First-principles data

Within r2SCAN+rVV10, the reaction Ge-Ge + NH3 → Ge-NH2 + H-Ge of one molecule with one Ge-Ge bond in vitreous GeSe (in the reacted configuration of a chosen 2.47 Å Ge–Ge bond whose attacked Ge is bonded to 2 Se and 2 Ge and whose leaving Ge is bonded to 2 Se and 2 Ge at 91°, 102° and 151° to it) (remark: a learned potential made the glass) is found to have a d(Ge_attacked–Ge_leaving) of 3.49 Å, a Ge···N separation of the attacked centre and the guest molecule's N of 1.84 Å, an internuclear distance r from the transferred H to the N of the attacking molecule of 2.51 Å and a d(Ge_leaving–H_transferred) of 1.53 Å.